When the intermediate in the aqueous oxidation of the Si-Si bond of SiH(OH)-SiH2 in the ring SiH(OH)(SiH2)3 (a cluster model of amorphous silicon) by H2O2 (3 further explicit waters, etchant at 1 mol/L, multistep oxidation; at this point: adduct) is calculated with B3LYP-D4/C-PCM, the internuclear distance of the scissile Si–Si bond to the leaving group is 2.392 Å. When the second transition state in the aqueous oxidation of the Si-Si bond of Si(OH)3-Si(GeH3)3 (a cluster model of SiGe) by H2O2 (3 further explicit waters, etchant at 1 mol/L, multistep oxidation; at this point: Si-O forms, Si-Si breaks, O-O breaks and 2 H transfers) is calculated with B3LYP-D4/C-PCM, the internuclear distance of the scissile Si–Si bond to the leaving group is 2.451 Å and the modulus of the imaginary frequency ωi is 429 cm⁻¹.